DFT results

At the LDA level, rhombohedral S5 Se1 Te1 Zn7 (R3m) (remark: doubtful: it includes the strain energy of another functional's geometry) shows an E_f of -0.54 eV atom⁻¹. According to PET-OMat-S (machine-learned potential), tetragonal Pt1 Ti3 Zn2 (P4mm) has an E_f of -0.41 eV atom⁻¹. According to vdW-DF3-opt2, Nb3C2 (P-3m1) has an E_f of -0.58 eV atom⁻¹. According to r2SCAN, tetragonal Ca2 Cr1 Mo1 O8 (I-4m2) has an E_f of -2.61 eV atom⁻¹.